Crystal & Space group & Case & Theory & Remark & Surface formation energy [J/m2] & observed \\
\hline
NbCoSi & P4/nmm & (001) surface, 12.3 Å film & PBEsol & - & 2.6 & - \\
In3BAs2Sb2 & Cm & (010) surface, 6.3 Å film & PBEsol & - & 0.5 & - \\
Ti$_3$Zr$_2$C$_2$N$_3$ & #12 & (1 0 0) surface, 4.5 Å thick & r2SCAN & - & 3.9 & - \\
Hf$_2$Se & #194 & (10-10) surface, 11.8 Å thick & r²SCAN+SOC & doubtful: it includes the strain energy of another functional's geometry & 2.3 & - \\
KAgF3 & Pnma & (100) surface, 12.3 Å film & r2SCAN & - & 0.3 & - \\
Co$_5$NiGa$_6$ & #65 & (0 1 0) surface, 18.1 Å thick & PBEsol & - & 1.6 & - \\
AgAlO$_2$ & #194 & (10-10) surface, 7.5 Å thick & PET-MAD-S 1.6 (machine-learned potential) & - & 1.0 & - \\
Ga4AlSb5 & I-4m2 & (100) surface, 6.5 Å film & PBEsol & - & 0.6 & - \\
FeCo$_2$ & #12 & (0 0 1) surface, 4.0 Å thick & EAM (force field) & - & 1.9 & - \\
Cs2AuBr7 & I4/mmm & (100) surface, 15.9 Å film & r2SCAN & - & 0.1 & - \\
Ca$_2$Ni$_3$O$_8$ & #12 & (1 1 0) surface, 10.0 Å thick & r2SCAN & - & 1.2 & - \\
W$_6$Ag & #148 & (10-10) surface, 10.3 Å thick & PET-OMAD-S (machine-learned potential) & - & 2.8 & - \\
LaPbSbO6 & P312 & (11-20) surface, 8.2 Å film & SevenNet-l3i5 (machine-learned potential) & - & 1.0 & - \\
Ag & #225 & (3 1 1) surface, 7.3 Å thick & LDA & doubtful: it includes the strain energy of another functional's geometry & 1.3 & Ag (Fm-3m): mean surface energy 1.14 J/m² \\
TaPd & #129 & (1 1 0) surface, 11.6 Å thick & EAM (force field) & - & 1.7 & - \\
MgSc$_2$Au$_4$In & #166 & (11-20) surface, 7.0 Å thick & r2SCAN & - & 1.1 & - \\
VIr$_2$ & #141 & (0 0 1) surface, 5.8 Å thick & PBEsol & - & 3.7 & - \\
La$_6$CN$_2$ & #2 & (0 0 1) surface, 8.3 Å thick & PBEsol & - & 0.7 & - \\
Nb$_2$O$_2$F$_3$ & #15 & (0 0 1) surface, 5.4 Å thick & r2SCAN & - & 1.2 & - \\
Ru$_2$PtNiAl$_4$ & #99 & (1 1 0) surface, 6.4 Å thick & r2SCAN & - & 1.9 & - \\
CaNiGa$_2$ & #63 & (0 0 1) surface, 13.8 Å thick & PBEsol & - & 1.3 & - \\
Y$_5$Au$_4$Al & #123 & (1 1 0) surface, 5.0 Å thick & HSE06 & doubtful: it includes the strain energy of another functional's geometry & 1.1 & - \\
γ-TeO$_2$ & - & (1 0 0) surface, 4.3 Å thick & MACE-MPA-0 (machine-learned potential) & - & 0.2 & - \\
MgSc$_2$Ni & #123 & (1 1 0) surface, 9.0 Å thick & r²SCAN+rVV10 & - & 1.4 & - \\
L12 Fe$_3$Ge & - & (3 1 1) surface, 6.5 Å thick & MACE-MPA-0 (machine-learned potential) & - & 2.1 & - \\
RhPt2Ge4 & C2/m & (010) surface, 5.0 Å film & PBEsol & - & 1.4 & - \\
Sc2RhGeSi & C2/m & (001) surface, 8.4 Å film & PBEsol & - & 1.5 & - \\
SrMgPd$_2$Ga & #119 & (1 0 0) surface, 4.2 Å thick & PET-OMat-S (machine-learned potential) & - & 0.7 & - \\
Ga$_3$NP$_2$ & #119 & (1 0 0) surface, 7.3 Å thick & SCAN+rVV10 & doubtful: it includes the strain energy of another functional's geometry & 1.0 & - \\
Mg$_2$Rh$_3$Si & #65 & (0 1 0) surface, 12.7 Å thick & r²SCAN+SOC & - & 1.9 & - \\
Sc$_4$WRu$_5$ & #123 & (1 1 0) surface, 4.4 Å thick & PET-MAD-S 1.6 (machine-learned potential) & - & 2.2 & - \\
Au5Ag6Cu & Immm & (001) surface, 18.1 Å film & PET-OMat-S (machine-learned potential) & - & 0.8 & - \\